DFT results

Hartree-Fock predicts that MgHgZnSe3 [P3m1] (-3% biaxial strain in the (11-20) plane) has a V/N of 27.1 Å³/atom. PET-OMat-S (machine-learned potential) predicts that tetragonal ZrPd2Au [I4/mmm, No. 139] has a Hill-averaged shear modulus G_H of 64.56 GPa, a Hill Young's modulus E_H of 170.8 GPa, a second-order elastic constant C11 of 219.3 GPa, a second-order elastic constant C12 of 142.0 GPa, a second-order elastic constant C13 of 125.7 GPa and a second-order elastic constant C33 of 223.0 GPa. SCAN gives orthorhombic ScIn2AlN4 [Amm2, No. 38] (remark: doubtful: it includes the strain energy of another functional's geometry) a ΔH_f of -0.88 eV per atom. rVV10 predicts that triclinic CdHg5S4Se2 [P1, No. 1] has a calculated energy band gap of 0.79 eV.